Computed values

- O4 Ti1 V1 (P1, No. 1): r²SCAN+U nearest neighbours (V–O) 1.74 Å, nearest neighbours (Ti–O) 1.86 Å
- TlMn3(BO3)4 (C2): r²SCAN+U nearest neighbours (B–O) 1.36 Å, nearest neighbours (Mn–O) 1.90 Å, nearest neighbours (Tl–O) 2.30 Å
- Ba1 Ca6 Sr10 (P-31m, No. 162): DFT (r2SCAN) nearest neighbours (Sr–Ca) 3.90 Å, nearest neighbours (Sr–Sr) 4.03 Å, nearest neighbours (Ba–Ca) 4.25 Å
- K2Zn2TeO6 (C2/m): DFT (r2SCAN) nearest neighbours (Te–O) 1.95 Å, nearest neighbours (Zn–O) 2.11 Å, nearest neighbours (K–O) 2.68 Å
- Hf1 Sb2 Sc1 Ti2 (I4mm, No. 107): DFT (r2SCAN) nearest neighbours (Ti–Ti) 2.84 Å, nearest neighbours (Ti–Sb) 2.87 Å, nearest neighbours (Hf–Sb) 2.90 Å, nearest neighbours (Sc–Sb) 2.90 Å
- Hf1 Nb2 (Fd-3m, No. 227): DFT (r2SCAN) nearest neighbours (Nb–Nb) 2.76 Å, nearest neighbours (Hf–Nb) 3.24 Å
- Cs1 O4 S1 Tl1 (Cmcm, No. 63): DFT (r2SCAN) nearest neighbours (S–O) 1.48 Å, nearest neighbours (Tl–O) 2.89 Å, nearest neighbours (Cs–O) 3.05 Å
- Dy1 P5 (P2_1/m, No. 11): DFT (r2SCAN) nearest neighbours (P–P) 2.16 Å, nearest neighbours (Dy–P) 2.93 Å